Calculated properties

Task: estimate the GGA-PBEsol result for TiZr$_{2}$N$_{2}$ (C2/m, monoclinic).
Answer: bulk elastic modulus 205 GPa

Q: What does PET-MAD-S 1.6+D3(BJ) (machine-learned potential) give for a neutral missing nitrogen atom (site 1 of 6) in InSc$_{4}$YN$_{6}$ (P3m1, trigonal) (36-atom supercell, referenced to the pure elements)?
A: The defect formation energy is 4.40 eV.

Task: estimate the GGA-PBEsol result for a gold substitutional on nickel in Cu$_{2}$AgNi (P4/mmm, tetragonal) (site fraction 1/8).
Answer: substitutional energy -0.19 eV

Task: estimate the HSE result for TiZn$_{2}$O$_{4}$ (P4$_{3}$22, tetragonal).
Answer: E$_{f}$ -2.25 eV per atom
Experimentally, TiZn2O4 (P4322) has a formation enthalpy of -1649.8 kJ/mol (tetragonal, 298 K).

Q: What does r2SCAN+D3(BJ) give for SnTi$_{2}$NbS$_{8}$ (C2, monoclinic)?
A: The V/N is 20.5 Å3/atom.

Q: What does HSE give for a vanadium substitutional on silicon in beta-SiC (site fraction 1/27) (remark: doubtful)?
A: The theoretical largest spacing between adjacent energy levels near the Fermi level is 1.392 eV.
Experimentally, undoped SiC (cubic, F-43m) has a band gap of 2.39 eV (300 K).

Task: estimate the HSE result for an antimony substitutional on tellurium (site 3 of 5) in a sheet of Ga$_{4}$In$_{2}$Te$_{5}$Se (site fraction 1/15) (remark: doubtful).
Answer: substitutional energy 1.71 eV

Task: estimate the r²SCAN result for a zinc substitutional on aluminum (site 1 of 2) in Al$_{2}$Rh$_{4}$FeMg (P4/mmm, tetragonal) (site fraction 1/8).
Answer: electronic DOS in a window of about ±0.4 eV centered on the Fermi energy 0.254 states/eV per atom, spin polarization near E$_{F}$ 5.80 %, M$_{tot}$ per cell 17.76 Bohr magnetons and largest on-site spin moment 3.436 Bohr magnetons

Task: estimate the BEEF-vdW result for PdLa$_{3}$Ge$_{3}$ (Imm2, orthorhombic).
Answer: electronic DOS in a window of about ±0.2 eV centered on the Fermi energy 0.834 states/eV per atom

Task: estimate the rVV10 result for VSnS2Se2 (Pm).
Answer: electronic DOS in a window of about ±0.4 eV centered on the Fermi energy 0.545 states/eV per atom, spin polarization near E$_{F}$ 41.59 % and largest on-site spin moment 0.845 Bohr magnetons

Task: estimate the GGA-PBEsol result for Ga$_{2}$Ag$_{8}$Sb (C2/m, monoclinic) (remark: doubtful: the k-mesh, or the interpolation on it, may be too coarse).
Answer: electronic DOS in a window of about ±0.4 eV centered on the Fermi energy 0.304 states/eV per atom

Q: What does WC give for tetragonal F8Li2LuY (No. 82)?
A: The bulk elastic modulus is 86 GPa.